DFT results

Crystal; Space group; Theory; Result
Cr2CoP3; Pm; HSE06; computed band gap 0.0 eV
Ti2Ga2Al; Cmc21; r2SCAN; mean interband ε2 from 800 to 2500 nm 40